Task: estimate the WC result for a sheet of GeAs.
Answer: electron affinity 3.60 eV

Q: What does DFT-PBE give for phosphorus-site carbon (C_{P}) (site 2 of 3) in a sheet of silicon monophosphide (site fraction 1/18)?
A: The electron affinity is 5.20 eV.

Task: estimate the vdW-DF2 result for a two-dimensional structure of molybdenum dioxydibromide (Cc, monoclinic) (1 ML).
Answer: electron affinity 5.96 eV

Task: estimate the PBE+D3 result for the (11-20) surface plane of AlB2P3 (P3m1, trigonal) (3.4-Å-thick slab).
Answer: electron affinity 4.13 eV

Q: What does WC give for the (11-20) surface of GaAlNP (P3m1) (7.0 Å film)?
A: The electron affinity is 4.20 eV.

Q: What does PBE+D3(BJ) give for the (0001) surface plane of alpha-quartz germanium(IV) oxide (9.5-Å-thick slab)?
A: The electron affinity is 5.35 eV.

Q: What does DFT-PBE give for the (11-20) surface plane of PbCdSSe (R3m, rhombohedral) (4.2-Å-thick slab)?
A: The electron affinity is 3.37 eV.

Q: What does DFT (LDA) give for the (1 1 0) surface plane of zirconium titanate (C2/m, monoclinic) (11.0-Å-thick slab)?
A: The electron affinity is 4.08 eV.

Q: What does DFT-PBEsol give for the (1 0 0) surface plane of potassium lanthanum hafnium oxide (KLaHf2O6) (Imm2, orthorhombic) (8.8-Å-thick slab) (remark: doubtful: the cells may differ in a second way, such as a distortion that only some of them made, so their differences needn't come from the stated change)?
A: The electron affinity is 2.40 eV.

Q: What does HSE06@PBE give for a two-dimensional structure of indium gallium sulfide (InGaS2) (P63mc, hexagonal) (3-layer-thick film) (remark: doubtful)?
A: The electron affinity is 4.81 eV.

Q: What does DFT-r2SCAN give for the (1 1 0) surface plane of Ti-Co-Bi compound TiCoBi (F-43m, cubic) (6.3-Å-thick slab)?
A: The electron affinity is 4.07 eV.

Q: What does PBE0@PBE give for the (0 1 0) surface plane of GaAlB2N4 (Cm, monoclinic) (4.2-Å-thick slab)?
A: The electron affinity is 3.18 eV.

Q: What does DFT (LDA) give for a sheet of 3R-WS2 (R3m) (2 layers) (remark: doubtful)?
A: The electron affinity is 4.13 eV.

Task: estimate the PBE+D3(BJ) result for a two-dimensional structure of ZrGeTe4 (Cmc21, orthorhombic) (2-layer-thick film).
Answer: electron affinity 4.16 eV

Task: estimate the DFT-HSE06 result for the (110) surface of zinc-blende HgSe (F-43m) (13.0 Å film).
Answer: electron affinity 4.85 eV

Q: What does SCAN give for a two-dimensional structure of molybdic anhydride?
A: The electron affinity is 6.70 eV.

Q: What does DFT-PBEsol give for the (0 1 0) surface plane of barium strontium oxide (BaSr4O5) (Immm, orthorhombic) (7.8-Å-thick slab)?
A: The electron affinity is 1.24 eV.

Q: What does DFT-r2SCAN give for the (1 0 0) surface plane of Ga3PAs2 (Imm2, orthorhombic) (7.9-Å-thick slab)?
A: The electron affinity is 3.97 eV.

Q: What does DFT-r2SCAN give for the (1 1 0) surface plane of yttrium scandium indium nitride (YSc3InN5) (I4mm, tetragonal) (6.9-Å-thick slab)?
A: The electron affinity is 2.37 eV.

Q: What does DFT-PBEsol give for the (11-20) surface of MgZnSe2 (R3m) (8.2 Å film)?
A: The electron affinity is 3.72 eV.

Task: estimate the DFT-r2SCAN result for the (11-20) surface plane of InAlNSb (P3m1, trigonal) (3.9-Å-thick slab).
Answer: electron affinity 3.47 eV

Task: estimate the vdW-DF-cx result for a two-dimensional structure of Ge2SSe (Pmc21, orthorhombic) (1 ML).
Answer: electron affinity 3.33 eV

Q: What does HSE06@PBE give for a sheet of tetragonal BiOCl (P4/nmm) (1 layer)?
A: The electron affinity is 4.39 eV.

Q: What does DFT (LDA) give for a sheet of Mo3Se2S4 (P1) (1 layer)?
A: The electron affinity is 4.21 eV.